Calculations on AgSn (I4/m) with PET-OMat-S (machine-learned potential) yield an E_form of 0.04 eV/atom.
With rVV10, we obtain for Mn3CoNi4Al8 (I4/mmm) an E_form of -0.49 eV/atom.
With PBEsol, we obtain for YbIr2 (Fd-3m) (remark: doubtful: two programs disagree under PBEsol) an E_form of -0.57 eV/atom.
Calculations on Cs2KRbTe4Se2 (Cm) with HSE06 yield an E_form of -0.81 eV/atom.
Calculations on RbScHgBr6 (P312) with PBEsol yield an E_form of -1.45 eV/atom.
With MACE-MPA-0 (machine-learned potential), we obtain for Fe6Co (R-3) an E_form of -0.01 eV/atom.
With PBEsol, we obtain for Ga3Al2N2Sb3 (Cm) an E_form of -0.02 eV/atom.
With PBEsol, we obtain for MgIrNiGa (F-43m) an E_form of -0.38 eV/atom.